DFT results

We ran r²SCAN on Au substituting for Pd in tetragonal Hf2PdSb3 (space group P-4m2) (1 in 4) and found that its DOS within ~0.4 eV of EF is 0.460 states/eV per atom.
When a (101) film of V5W4Ru (about 9 Å thick ({510} on the underlying cubic axes), with Ta for the outermost V) is calculated with MS-PBEl, the calculated bandgap energy is 0.00 eV.
When the (10-10) face of trigonal LiYCu2P2 (space group P-3m1) (6.8 Å film) is calculated with PET-OMAD-S (machine-learned potential), the surface energy is 1.63 J/m2.
We ran r²SCAN on a neutral vacant Te site in tetragonal Cs2TeI4 (space group I4/mmm) (28-atom cell) (remark: doubtful) and found that its calculated largest Eg near the Fermi energy is 1.596 eV.
When Rh substituting for Nb in monoclinic KNbO3 (potassium niobate) (space group Pm) (1 in 6) is calculated with sX-LDA, the calculated energy gap between occupied and unoccupied states is 1.542 eV, the total spin magnetic moment of the cell is 2 μB and the highest spin moment of any atom is 0.939 μB.
We ran r²SCAN on a two-dimensional (2D) nanosheet of rhombohedral GeBi2S4 (space group R-3m) (1 layer) (remark: doubtful: it includes the strain energy of another functional's geometry) and found that its E_form is -0.31 eV atom⁻¹.
We ran HISS+SOC on the (110) face of cubic Cs2TiF6 (cesium hexafluorotitanate) (space group Fm-3m) (9.5 Å film) and found that its CBM depth below vacuum is 2.53 eV.
We ran r²SCAN on the (101) face of tetragonal W3B2 (space group P4/mbm) (9.7 Å film) and found that its electron work function is 4.25 eV.
When monoclinic CoPt4Cu7 (space group P2/m) is calculated with MACE-MPA-0 (machine-learned potential), the transverse sound velocity vt of the polycrystalline aggregate is 2.089 km s⁻¹ and the ΘD (elastic) is 295.1 K.
We ran MS-B86bl on trigonal MoAlN2 (space group P3m1) and found that its DOS within ~0.4 eV of EF is 0.622 states/eV per atom.
When monoclinic Mn3B4 (space group C2/m) is calculated with r²SCAN, the magnetic moment per atom is 1.00 μB/atom.
When the (010) face of orthorhombic Sr2PdO3 (space group Immm) (8.0 Å film) is calculated with revTPSS, the CBM depth below vacuum is 2.98 eV.